First-principles data

An H atom (neighbours Ga at 1.66 Å (which has 3 O), In at 2.17 Å (3 O), In at 2.34 Å (5 O); nearest O at 2.54 and 2.73 Å) at an O vacancy holding one H (charge 0; as H on metal; the missing O was bonded to 2 In, 1 Ga and 1 Zn; nearest metals Ga at 1.8 Å, In at 2.0 Å, In at 2.5 Å, Zn at 2.6 Å and In at 3.2 Å) in a-InGaZnO4 at a low density of 5.53 g/cm³ was studied in LAK on r2SCAN geometries (remark: a learned potential made the glass; this form is never the stable one in HSE06), where its net s spin on the atom (in its PAW sphere) equals 0.023 electrons.